GGA-PBEsol predicts that Pd3Ir [P63/mmc] has a cell volume per atom of 14.5 Å³/atom.